Computed values

HSE06 run on Si-I, monovacancy (V(Si)), minimum-energy configuration at every charge state finished: triply degenerate eigenvalue of the elastic dipole tensor (q = +2, EF = Ev, > 0 for dilatation of the crystal) = -2.1 eV
r²SCAN run on zinc-blende InP (space group F-43m), O substitutional on P (O(P)), minimum-energy configuration at every charge state finished: principal value of the isotropic elastic dipole tensor, P, for q = 0 (positive = expansive) = -8.1 eV
DD-r2SCAN run on zinc-blende GaAs (space group F-43m), Ru interstitial (Ru(i)), minimum-energy configuration at every charge state finished: principal value of the isotropic elastic dipole tensor, P, for q = 0 (positive = expansive) = 4.5 eV
PBEsol run on fluorite-type NiSi2, Sn substitutional on Si (Sn(Si)) (remark: not checked against measurements) finished: triply degenerate eigenvalue of the elastic dipole tensor (> 0 for dilatation of the crystal) = 10.8 eV